| Formula | Case | Theory | Remark | Result |
|---|---|---|---|---|
| the aqueous cleavage of the Ti-O bond of Ti(OH)3-OTi(OH)3 (a cluster model of TiO2) by H3PO4 | 3 further explicit waters, etchant at 1 mol/L, a path on which the metal first binds the new group | ωB97M-V/C-PCM//B3LYP-D4 | this method missed its lab check; in ωB97M-V/SMD it lies below a neighboring minimum, so is no barrier from that side; includes the metal's uptake of water; the metal may hold too few waters; forms with a further bridge, which can be much lower, were left out | Gibbs free energy change at 25 °C on going from the separated reactants to transition state 4 (breaking of the Ti-O bond) 10.9 kJ/mol |
| aqueous cleavage of the Si-N bond of Si(NH2)2F-NHSiH3 (a cluster model of silicon nitride) by water (helped by acetic acid) | associative attack at 1 molar etchant, with 3 more water molecules included explicitly | r²SCAN-D4/SMD//B3LYP-D4 | this method missed its lab check | Gibbs free energy change at 25 °C on going from the separated reactants to transition state 4 (breaking of the Si-N bond) -14.3 kJ/mol; relative Gibbs energy of the post-reaction complex (25 °C, separated reactants as zero) -93.4 kJ/mol |
| cleavage of the Si–N bond of the silicon nitride cluster model Si(NH₂)₂F-NHSiH₃ by HF in aqueous solution | associative attack at 1 molar etchant, with 4 more water molecules included explicitly | r²SCAN-D4/SMD//B3LYP-D4 | this method missed its lab check; in ωB97M-V/SMD it lies below a neighboring minimum, so is no barrier from that side | free energy of the H-transfer transition state TS4 relative to the isolated reactants at 25 °C -59.0 kJ/mol |
| aqueous reaction SiF₃-N(SiH₃)₂ + H₂F₃⁻ (Si–N scission, SiN_x cluster model) | associative attack at 1 molar etchant, with 3 more water molecules included explicitly | PBE0-D3(BJ)/SMD//B3LYP-D4 | this method missed its lab check; no saddle was found, so a constrained structure stands in for it | Gibbs free energy change at 25 °C on going from the separated reactants to transition state 4 (breaking of the Si-N bond) -39.4 kJ/mol |
| H₃PO₄-mediated Si–O bond hydrolysis in Si(OH)F₂–OSiH₃ (SiO₂ cluster model) in water | associative attack at 1 molar etchant, with 3 more water molecules included explicitly | DLPNO-CCSD(T)/CBS//B3LYP-D4 plus ωB97M-V/SMD solvation | this method missed its lab check | Gibbs free energy change at 25 °C on going from the separated reactants to transition state 4 (breaking of the Si-O bond) 73.1 kJ/mol; relative Gibbs energy of the post-reaction complex (25 °C, separated reactants as zero) 47.6 kJ/mol |
| the aqueous cleavage of the Si-N bond of Si(NH2)2F-NH2 (a cluster model of silicon nitride) by H3PO4 | 3 further explicit waters, etchant at 1 mol/L, associative path | ωB97M-V/SMD//B3LYP-D4 | this method missed its lab check; in ωB97M-V/SMD it lies below a neighboring minimum, so is no barrier from that side | free energy of the H-transfer transition state TS4 relative to the isolated reactants at 25 °C -53.3 kJ/mol |
| the aqueous cleavage of the Si-N bond of Si(NH2)(OH)2-NHSiH3 (a cluster model of silicon nitride) by F⁻ | 3 further explicit waters, etchant at 1 mol/L, associative path | LC-ωPBE-D3(BJ)/SMD//B3LYP-D4 | this method missed its lab check; in ωB97M-V/SMD it lies below a neighboring minimum, so is no barrier from that side | Gibbs free energy change at 25 °C on going from the separated reactants to transition state 4 (breaking of the Si-N bond) 51.8 kJ/mol |
| aqueous Ge-O scission with the HF/H₃O⁺ pair as the etchant (GeCl₃-OGeH₃ cluster for GeO₂) | associative route in 1 M pre-associated etchant with 3 extra explicit solvent waters | r²SCAN-D4/SMD//B3LYP-D4 | this method missed its lab check | TS4 free energy referenced to the infinitely separated reactants (Ge–O bond rupture and H transfer, 25 °C) 42.3 kJ/mol; relative Gibbs energy of the post-reaction complex (25 °C, separated reactants as zero) 33.8 kJ/mol |
| F⁻ attack on a Ge(OH)F₂-OGe(OH)₃ cluster representing GeO₂ with Ge–O bond rupture in aqueous medium | associative attack at 1 molar etchant, with 3 more water molecules included explicitly | LC-ωPBE-D3(BJ)/SMD//B3LYP-D4 | this method missed its lab check | Gibbs free energy change at 25 °C on going from the separated reactants to transition state 4 (breaking of the Ge-O bond) -8.9 kJ/mol; relative Gibbs energy of the post-reaction complex (25 °C, separated reactants as zero) -32.0 kJ/mol |
| the aqueous cleavage of the Ge-O bond of Ge(OH)2F-OGe(OH)3 (a cluster model of GeO2) by HF2⁻ | 3 further explicit waters, etchant at 1 mol/L, associative path | PBE0-D3(BJ)/SMD//B3LYP-D4 | this method missed its lab check | Gibbs free energy change at 25 °C on going from the separated reactants to transition state 4 (breaking of the Ge-O bond) 2.8 kJ/mol; relative Gibbs energy of the post-reaction complex (25 °C, separated reactants as zero) -26.9 kJ/mol |
| hydrolytic Si–N scission mediated by aqueous HF in a Si(NH₂)₃-NHSiH₃ cluster representing silicon nitride | associative attack at 1 molar etchant, with 3 more water molecules included explicitly | LC-ωPBE-D3(BJ)/SMD//B3LYP-D4 | this method missed its lab check | Gibbs free energy change at 25 °C on going from the separated reactants to transition state 4 (breaking of the Si-N bond) -11.2 kJ/mol; relative Gibbs energy of the post-reaction complex (25 °C, separated reactants as zero) -87.5 kJ/mol |
| the aqueous cleavage of the Si-N bond of SiF3-N(SiH3)2 (a cluster model of silicon nitride) by F⁻ | 3 further explicit waters, etchant at 1 mol/L, associative path | ωB97M-V/SMD//B3LYP-D4 | this method missed its lab check | Gibbs free energy change at 25 °C on going from the separated reactants to transition state 4 (breaking of the Si-N bond) -32.3 kJ/mol; relative Gibbs energy of the post-reaction complex (25 °C, separated reactants as zero) -54.3 kJ/mol |
| aqueous reaction Si(NH₂)₂(OH)-NHSiH₃ + H₂F₃⁻ (Si–N scission, SiN_x cluster model) | associative attack at 1 molar etchant, with 3 more water molecules included explicitly | PBE0-D3(BJ)/SMD//B3LYP-D4 | this method missed its lab check; in ωB97M-V/SMD it lies below a neighboring minimum, so is no barrier from that side | free energy of the H-transfer transition state TS4 relative to the isolated reactants at 25 °C -36.3 kJ/mol |
| aqueous reaction Si(NH₂)(OH)₂-N(SiH₃)₂ + HF₂⁻ (Si–N scission, SiN_x cluster model) | associative attack at 1 molar etchant, with 3 more water molecules included explicitly | PBE0-D3(BJ)/SMD//B3LYP-D4 | this method missed its lab check | Gibbs free energy change at 25 °C on going from the separated reactants to transition state 4 (breaking of the Si-N bond) 44.5 kJ/mol; relative Gibbs energy of the post-reaction complex (25 °C, separated reactants as zero) -42.4 kJ/mol |
| cleavage of the Si–Si bond in the Si cluster model SiH₂(OH)-SiF₃ by aqueous F⁻ | associative attack at 1 molar etchant, with 3 more water molecules included explicitly | r²SCAN-D4/SMD//B3LYP-D4 | this method missed its lab check | Gibbs energy of the fourth transition state relative to the separated reactants (Si-O forms and H transfer, 25 °C) 4.1 kJ/mol; relative Gibbs energy of the post-reaction complex (25 °C, separated reactants as zero) -76.9 kJ/mol |
| aqueous reaction in which water splits the Si-N bond of SiH₂(NH₂)-NHSiH₃ (a molecular model of polysilazane or H-rich nitride) | neat H₂O, associative path, 3 added explicit H₂O | DLPNO-CCSD(T)/CBS//B3LYP-D4 plus ωB97M-V/SMD solvation | this method missed its lab check; no saddle was found, so a constrained structure stands in for it | Gibbs free energy change at 25 °C on going from the separated reactants to transition state 4 (breaking of the Si-N bond) 13.0 kJ/mol |